{"compound": "rutile titanium dioxide", "space_group": "No. 136", "system": "Os_Ti, charge 0, spin 1, about D2h symmetry, nucleus: Os with 6 O at 1.95 to 2.01 Å, part of the defect and with the most spin", "method": "HSE06", "remark": "transition-metal guests' couplings missed their lab check; the orbital term is left out, and may be large; the isotropic part lacks core polarization; in a test radical the isotropic part was over 25% off the all-electron value", "axial ¹⁸⁹Os hyperfine coupling b (A∥ = a + 2b) [MHz]": 40.5}